Calculated properties

crystal & system & theory & remark & band position (harmonic approximation) [cm⁻¹] \\
\hline
SiO$_2$(101) (α-cristobalite, 4.9 single silanols/nm²) & band of the antisymmetric Hf-Cl stretch of Cl bonded to Hf (the higher in wavenumber of 2 such; one mode per cell) at the reacting site after the step Hf-O-H* + HfCl4 → Hf-O-HfCl3* + HCl (earlier: HfCl4 binds at O-H and loses Cl as HCl, then H2O replaces the grafted group's Cl with OH, releasing HCl (three times)), slab model with a cell area of 1.6 nm² & r2SCAN+rVV10 & such values missed their lab check in r2SCAN+rVV10; the product may have lower forms; less sure, as it couples to atoms that were held & 386 \\